Calculated properties

rev-vdW-DF2//r²SCAN+rVV10 gives an inhibitor layer of acetone (bound by acetone → C3H5O* + ½ H2) on clean W(110) surface (slab cell with a surface area of 1.48 nm²) (remark: r2SCAN+rVV10 missed its lab check on layers' densities and losses) an incremental reaction energy per molecule from 0 to 0.7 molecules per nm² of -1.84 eV, an incremental reaction energy per molecule from 0.7 to 1.3 molecules per nm² of -1.85 eV, an incremental reaction energy per molecule from 1.3 to 2 molecules per nm² of -1.95 eV, an incremental reaction energy per molecule from 2 to 2.7 molecules per nm² of -2.10 eV, an incremental reaction energy per molecule from 2.7 to 4 molecules per nm² of -1.03 eV and an incremental reaction energy per molecule from 4 to 4.7 molecules per nm² of -0.72 eV.
r²SCAN + Landauer transport gives the Σ7 (321)[-111] symmetric tilt grain boundary in fcc Cu (remark: this method missed its lab check) a resistance-area product of 0.158 fΩ m², a mean probability of electron backscattering at the interface of 15.3 % and a ballistic Landauer conductance per unit area of 0.9693 ×10¹⁵ S/m².
ωB97M-V/SMD//B3LYP-D4 predicts that Ge–Ge bond rupture on H₂O attack in aqueous medium (germanium represented by the cluster GeH(OH)2–GeH3) (direct mechanism in pure water, no adduct, 3 extra explicit H2O) (remark: this method missed its lab check; ωB97M-V's barriers for Ge and SiGe are far above those from measured etch rates) has an activation free energy at 25 °C (largest rise from the reactants or any earlier minimum) of 147.6 kJ mol⁻¹ and a log10 of the pseudo-first-order Eyring rate constant per bond in s⁻¹ at 25 °C in pure water of -13.1.
LAK on r²SCAN geometries gives an O atom (bonded to 1 Ga and 3 Zn; 3.39 Å from the defect) at an O vacancy (charge +2; the missing O was bonded to 1 Ga and 2 Zn; nearest metals Zn at 2.4 Å, Zn at 2.5 Å, Ga at 2.7 Å, In at 2.9 Å and Ga at 3.4 Å) in amorphous 5:1:3 indium-gallium-zinc oxide (remark: such values missed their lab check; a learned potential made the glass; the sign means little, as η is near 1) an oxygen-17 quadrupolar coupling C_Q of -1.69 MHz.